Task: estimate the r2SCAN result for GeSi5 (Amm2).
Answer: a-axis length 6.376 angstrom, b-axis length 3.860 angstrom and lattice parameter c 20.03 angstrom

Q: What does HSE06 give for the (10-11) surface of Ag2Al3 (R-3m) (7.6 Å film)?
A: The WF is 4.23 eV.

Q: What does HSE06 give for a (11-20)-oriented surface of Hf2GeN (P63/mmc) (6.4 Å film) (remark: doubtful)?
A: The electronic DOS in a window of about ±0.2 eV centered on the Fermi energy is 0.454 states/eV per atom.

Q: What does OFR2 give for a (010)-oriented surface of Zr2Co2Al (Immm) (15.6 Å film) (remark: doubtful: it includes the strain energy of another functional's geometry)?
A: The surface formation energy is 2.17 J m⁻².

Q: What does PBEsol give for Zn_{Pt} in Hf4PtPd (P4/mmm) (1 in 4)?
A: The energy of substitution is 1.77 eV.

Task: estimate the SCAN result for Al4Se5S (Cm) (remark: doubtful: it includes the strain energy of another functional's geometry).
Answer: enthalpy of formation -1.03 eV per atom

Task: estimate the r2SCAN+rVV10 result for MnFePt2Ni8 (C2/m).
Answer: magnetic moment 1.13 μ_B/atom

Q: What does SG4 give for V_{Zr}^{×} (next to 1 Sc, 12 Zn and 3 Zr) in ScZr3Zn8 (P3m1) (36-atom cell)?
A: The electronic DOS in a window of about ±0.4 eV centered on the Fermi energy is 0.874 states/eV per atom.

Q: What does r2SCAN give for N_{P} in NiAs-type aluminium phosphide (P63/mmc) (1 in 24) (remark: doubtful: two programs disagree under PBEsol)?
A: The energy of substitution is -0.09 eV.

Q: What does PBEsol give for Au_{Pd} in Sc4RhPd2In (R-3m) (1 in 8)?
A: The electronic DOS in a window of about ±0.4 eV centered on the Fermi energy is 0.673 states/eV per atom.

Q: What does r2SCAN give for RbGd2CuS4 (Cmcm)?
A: The max. atomic spin moment m_s is 6.988 μB.

Task: estimate the r2SCAN result for a (11-20)-oriented surface of RaRhF6 (R-3m) (11.4 Å film) (remark: doubtful: the reference from which the result counts may be unsound).
Answer: surface formation energy 0.18 J m⁻²

Task: estimate the r2SCAN+SOC result for the (110) surface of La8Ag2Al (C2/m) (9.8 Å film) (remark: doubtful: it includes the strain energy of another functional's geometry).
Answer: surface formation energy 0.89 J m⁻²

Q: What does r2SCAN give for FeCo2B (Pna21)?
A: The electronic DOS in a window of about ±0.4 eV centered on the Fermi energy is 0.722 states/eV per atom, the electron spin polarization in an energy window around E_F is -60.55 %, the max. atomic spin moment m_s is 2.560 μB and the mixing enthalpy with respect to Pnma Fe3B and Pnma Co3B is -0.740 meV atom⁻¹.

Q: What does HISS give for Zr2AuZn (I4/mmm)?
A: The electronic DOS in a window of about ±0.4 eV centered on the Fermi energy is 0.767 states/eV per atom.

Task: estimate the M06 result for Cd_{Zn} (site 4 of 4) in Hg3Zn4Te7 (Cm) (1 in 12).
Answer: calculated maximum gap around the Fermi energy 1.459 eV and calculated occupied-unoccupied gap 1.459 eV

Task: estimate the r2SCAN result for Sb4O2S2TeSe (Cm).
Answer: m_e* 0.27 m_e

Task: estimate the r2SCAN result for a (101)-oriented surface of Rh5Pd (P4/mmm) (10.4 Å film).
Answer: WF 4.75 eV

Task: estimate the MS-B86bl result for a (110)-oriented surface of pyrite-type GeN2 (5.0 Å film).
Answer: calculated band gap 0.00 eV

Q: What does OFR2 give for V_{La}^{×} (next to 4 Ba and 8 La) in BaLa4 (I4/mmm) (25-atom cell)?
A: The electronic DOS in a window of about ±0.4 eV centered on the Fermi energy is 1.681 states/eV per atom.

Task: estimate the optB88-vdW result for a (001)-oriented surface of Rb2MoO2S2 (C2/c) (4.2 Å film) (remark: doubtful: it includes the strain energy of another functional's geometry).
Answer: surface formation energy 0.26 J m⁻²

Task: estimate the GFN1-xTB (tight binding) result for Nb3Se (Pm-3n).
Answer: volume 19.0 Å3/atom

Task: estimate the mBEEF result for a (100)-oriented surface of SrRuAgP (P4/nmm) (6.0 Å film).
Answer: WF 3.78 eV

When undoped MgTiO3 (R-3) is measured, the band gap is 3.7 eV (298 K).
Task: estimate the r2SCAN result for Ge substituting for O in geikielite (MgTiO3) (R-3) (1 in 24).
Answer: calculated maximum gap around the Fermi energy 2.473 eV and calculated occupied-unoccupied gap 0.879 eV